Computed values

trigonal TaSn3S2Se6 (space group P3m1, trigonal), under 3 GPa
functional: r2SCAN+D3(BJ)
average DOS within approximately ±0.4 eV of the Fermi level: 0.187 states/eV per atom